Simulation summary

We ran HSE06, on r²SCAN's cells on trigonal lithium zirconium nitride in P-3m1, #164 and found that its HSE06 gap's slope with pressure is 3.3 meV per GPa.
When V2Co21B6 in Fm-3m is calculated with DFT (r2SCAN) (remark: the crystal is unstable), the energy given off on taking up solid S is 2.14 eV per S atom.
When double perovskite Sr2ScTaO6 in P21/c, #14 is calculated with DFT (r2SCAN), the density is 6.30 g/cm³, the energy above competing phases is -77 meV/atom and the cohesive energy is 6.76 eV/atom.
We ran r²SCANh on orthorhombic barium selenate in Pnma, #62 and found that its calculated band gap is 5.99 eV.
When BaTbCuO2(BO3) in P4bm is calculated with DFT (r2SCAN) (remark: 4f levels left out), the calculated band gap is 0.57 eV.
When RbBaAlF6 in P63mc is calculated with r²SCAN+rVV10, the calculated band gap is 8.73 eV.
When Hf3NiIr2Al3 in P-62m is calculated with DFT (r2SCAN), the magnetic moment is 0.00 μB per atom.
We ran DFT-PBE on hexagonal CuTaMo2S6 in P63/mcm, #193 and found that its formation energy is -0.83 eV per atom.